Formula	Space group	Case	Method	Result
monoclinic Mo4S7Se	Pm	-3% biaxial strain in the (001) plane	PBE+D3(BJ)	maximum first-shell bond length around selenium 2.507 Å; strain perpendicular to the (001) plane 1.108 %
orthorhombic ZrSnSe4	Cmmm	at 3 GPa	DFT (r2SCAN)	maximum first-shell bond length around selenium 2.732 Å; volumetric strain -4.224 %
monoclinic Cr3Se4	C2/m	+1% uniaxial strain along [010]	DFT-PBE	maximum first-shell bond length around selenium 2.662 Å; average lateral strain -0.284 %
monoclinic Cs3Bi7Se12	Cm	+2% uniaxial strain along [100]	DFT-PBEsol	maximum first-shell bond length around selenium 3.174 Å; average lateral strain -0.538 %
orthorhombic NbW3Se8	Pmm2	-	PBE+D3(BJ)	maximum first-shell bond length around selenium 2.583 Å
monoclinic Pb6SSe3Te2	Pm	-1.5% uniaxial strain along [001]	DFT-PBEsol	maximum first-shell bond length around selenium 3.092 Å; average lateral strain 0.528 %
orthorhombic W2S3Se	Pmm2	+2% uniaxial strain along [001]	PBE+D3(BJ)	maximum first-shell bond length around selenium 2.544 Å; average lateral strain -0.334 %
orthorhombic Pb2MgSSe2	Immm	-	DFT-PBEsol	maximum first-shell bond length around selenium 3.129 Å
orthorhombic copper indium diselenide	Pmn21	-2% biaxial strain in the (010) plane	DFT-PBE	maximum first-shell bond length around selenium 2.710 Å; strain perpendicular to the (010) plane 1.760 %
monoclinic indium monoselenide	-	+1.5% uniaxial strain along [010]	PBE+D3(BJ)	maximum first-shell bond length around selenium 2.735 Å; average lateral strain -0.613 %
monoclinic PtPdSe4	P21/c	-1% biaxial strain in the (001) plane	rev-vdW-DF2	maximum first-shell bond length around selenium 2.482 Å; strain perpendicular to the (001) plane 0.427 %
TiPt3SSe7	Pm	at 2 GPa	r²SCAN+D3(BJ)	maximum first-shell bond length around selenium 2.711 Å; volumetric strain -5.492 %
monoclinic WMo3SeTe7	Pm	+0.5% uniaxial strain along [100]	PBE+D3(BJ)	maximum first-shell bond length around selenium 2.679 Å; average lateral strain -0.170 %
ZrPtSe4	P2/m	at 2 GPa	r²SCAN+D3(BJ)	maximum first-shell bond length around selenium 2.675 Å; volumetric strain -5.020 %
In3Ga3S2Se4	Cm	-3% uniaxial strain along [100]	r²SCAN+D3(BJ)	maximum first-shell bond length around selenium 2.630 Å; average lateral strain 0.415 %
orthorhombic Na2Ge2Se5	Cmcm	-1.6% uniaxial strain along [010]	DFT-PBEsol	maximum first-shell bond length around selenium 2.395 Å; average lateral strain 0.505 %
monoclinic Mg4SeTe3	Cm	+3% biaxial strain in the (001) plane	DFT-PBE	maximum first-shell bond length around selenium 2.698 Å; strain perpendicular to the (001) plane -3.491 %
Cd2ZnS2Se	Imm2	-0.8% biaxial strain in the (010) plane	DFT-PBE	maximum first-shell bond length around selenium 2.647 Å; strain perpendicular to the (010) plane 0.715 %
Mg2Zn2SeTe3	Pm	+2% biaxial strain in the (001) plane	DFT-PBEsol	maximum first-shell bond length around selenium 2.608 Å; strain perpendicular to the (001) plane -1.394 %
monoclinic Ge3SeTe2	C2/m	at 3 GPa	DFT (r2SCAN)	maximum first-shell bond length around selenium 2.817 Å; volumetric strain -4.762 %
monoclinic FeCr2Se4	C2/m	+3% biaxial strain in the (010) plane	DFT (LDA)	maximum first-shell bond length around selenium 2.620 Å; strain perpendicular to the (010) plane -2.822 %
monoclinic Ge4SSe2Te	Pm	-3% uniaxial strain along [010]	rev-vdW-DF2	maximum first-shell bond length around selenium 2.616 Å; average lateral strain 1.370 %
monoclinic HfNbSe4	P2/m	at 2 GPa	r²SCAN+D3(BJ)	maximum first-shell bond length around selenium 2.636 Å; volumetric strain -4.663 %
molybdomenite (lead selenite)	-	+0.5% uniaxial strain along [100]	rev-vdW-DF2	maximum first-shell bond length around selenium 1.742 Å; average lateral strain -0.171 %